Calculated properties

When Ag3ZnGa (space group C2/m) is calculated with DFT-r2SCAN, the formation energy is 0.1 eV per atom.